Simulation summary

compound  symmetry  case  measured  method  result
CrCoP  Pnma  -  -  DFT (PBE)  maximum local magnetic moment 2.08 μ_B; saturation magnetisation μ_0M_s 0.00 T; absolute value of the spin polarization at E$_{F}$ 0.0 %; energy of the lowest non-ferromagnetic order relative to the ferromagnetic state -40 meV per magnetic atom
TaWS4  Pm  -  -  r²SCAN+rVV10  D$_{calc}$ 7.30 g/cm3; energy relative to the most stable decomposition products 11 meV atom⁻¹; E$_{coh}$ 5.89 eV atom⁻¹; N(E$_{F}$) 0.33 per eV per atom
Mn5NiRhPd  Immm  -  -  r2SCAN meta-GGA  K$_{0}$ 128 GPa
Cs2Ac3SbPo4  R-3m  -  -  the RPA on the volume (on PBEsol's orbitals)  RPA equilibrium volume 45.15 Å³ per atom
Br$_{7}$Ir$_{3}$Se  P3m1  -  -  HSE06 hybrid DFT  calculated minimum direct energy gap 2.38 eV
CsTe$_{2}$Tl  I-4m2  -  -  r²SCAN+rVV10  K$_{0}$ 23 GPa
NaO$_{3}$Ru  Pnna  -  -  HSE06 hybrid DFT  electronic band gap at the HSE06 level 2.13 eV
CrCsF$_{6}$  R-3m  -  -  r²SCAN+U  volume per atom 17.5 Å³ per atom
Cl$_{2}$Pd  C2/m  -  Cl2Pd (hexagonal): formation enthalpy -173.2 kJ/mol (298 K)  optB86b-vdW  E$_{f}$ -0.60 eV atom⁻¹
Gd4Bi3  I-43d  -  -  r²SCAN+rVV10  D$_{calc}$ 9.95 g/cm3; energy relative to the most stable decomposition products -27 meV atom⁻¹; E$_{coh}$ 4.56 eV atom⁻¹; N(E$_{F}$) 0.21 per eV per atom
Eu3Ge5  P-62m  -  -  r²SCAN+rVV10  K$_{0}$ 51 GPa
LiCa$_{2}$C$_{3}$H  P4/mbm  -  -  DFT (PBE)  net magnetic moment μ 0.00 μB per atom
ZrOSe  P4/nmm  -  -  r²SCAN+rVV10  calculated minimum direct energy gap 1.53 eV
Ru$_{2}$ScTa  Fm-3m  -  -  r2SCAN meta-GGA  volume per atom 15.8 Å³ per atom
Zr2N  P42/mnm  -  -  r²SCAN+rVV10  volume per atom 16.0 Å³ per atom
CdCl$_{4}$Cs$_{2}$I$_{2}$  P4/mmm  -  -  HSE06 hybrid DFT  calculated energy gap 2.58 eV
CoGeH$_{2}$O$_{4}$  Fdd2  -  -  r²SCAN+U  net magnetic moment μ 0.00 μB per atom
AlKMg$_{2}$S$_{4}$  I-42m  -  -  HSEsol  calculated minimum direct energy gap 3.98 eV; D$_{calc}$ 2.23 g/cm3; energy relative to the most stable decomposition products 109 meV atom⁻¹
NbV2Cl7  C2/m  -  -  r²SCAN+U+rVV10  E$_{f}$ -1.51 eV atom⁻¹
Ba$_{2}$CdHgTe$_{4}$  I-42m  -  -  r2SCAN meta-GGA  calculated energy gap 1.10 eV
Ge$_{2}$Os  Fm-3m  -  -  DFT (PBE)  calculated energy gap 0.00 eV
O$_{4}$ThZr  C2/c  compare: mixture  -  RPBE  volume V from the Hammer–Hansen–Nørskov functional (RPBE) 14.13 Å³ per atom; formation energy computed using the RPBE functional -3.435 eV atom⁻¹
NbI2Br2  C2/m  -  -  r2SCAN meta-GGA  D$_{calc}$ 4.80 g/cm3; energy relative to the most stable decomposition products 41 meV atom⁻¹; E$_{coh}$ 3.11 eV atom⁻¹
As$_{2}$NaPrRb$_{2}$  P-4m2  -  -  r2SCAN meta-GGA  volume per atom 34.2 Å³ per atom